Calculated properties

Q: What does r²SCAN give for the (110) face of Mg4ScZn5 in P4/mmm (film thickness 6.9 Å) (remark: doubtful: the cells may differ in a second way, such as a distortion that only some of them made, so their differences needn't come from the stated change)?
A: The geometric slab thickness excluding atomic radii is 4.901 Å.

Task: estimate the HSE06 result for the (100) face of SrAu2Ag2 in I4/mmm (film thickness 8.3 Å) (remark: doubtful: it includes the strain energy of another functional's geometry).
Answer: surface energy 0.78 J/m^2